Calculated properties

r²SCAN+rVV10 run on C6H5O2N (P-1) finished: vibrational free energy (50 K) = 201 meV/atom, vibrational free energy (100 K) = 200 meV/atom, vibrational free energy (200 K) = 194 meV/atom, vibrational free energy (298 K) = 185 meV/atom, vibrational free energy (600 K) = 140 meV/atom, vibrational free energy (1000 K) = 42 meV/atom
r2SCAN run on AgCuSe (Cmcm) finished: vibrational free energy (50 K) = 19 meV/atom, vibrational free energy (100 K) = 10 meV/atom, vibrational free energy (200 K) = -22 meV/atom, vibrational free energy (298 K) = -66 meV/atom, vibrational free energy (600 K) = -242 meV/atom, vibrational free energy (1000 K) = -537 meV/atom
r²SCAN+rVV10 run on BaSrMnSe3 (Pnma) finished: vibrational free energy (50 K) = 22 meV/atom, vibrational free energy (100 K) = 16 meV/atom, vibrational free energy (200 K) = -9 meV/atom, vibrational free energy (298 K) = -46 meV/atom, vibrational free energy (600 K) = -204 meV/atom, vibrational free energy (1000 K) = -472 meV/atom
r2SCAN run on IrAsSe (Pca21) finished: vibrational free energy (50 K) = 37 meV/atom, vibrational free energy (100 K) = 35 meV/atom, vibrational free energy (200 K) = 21 meV/atom, vibrational free energy (298 K) = -4 meV/atom, vibrational free energy (600 K) = -121 meV/atom, vibrational free energy (1000 K) = -336 meV/atom